When (0001) cleavage of Os (space group P6_3/mmc) is calculated with r2SCAN (remark: this method missed its lab check; leaves out plastic flow and lattice trapping), the Griffith mode-I fracture toughness is 2.23 MPa m^0.5. When cleavage on the (10-11) plane of TaN (space group P-62m) (ε-phase structure) is calculated with r2SCAN (remark: this method missed its lab check; r2SCAN probably overstates the clean faces' magnetism; leaves out plastic flow and lattice trapping), the Griffith mode-I fracture toughness (lowest over the crack front's directions) is 1.67 MPa m^0.5 and the Griffith mode-I fracture toughness (highest over the crack front's directions) is 1.71 MPa m^0.5.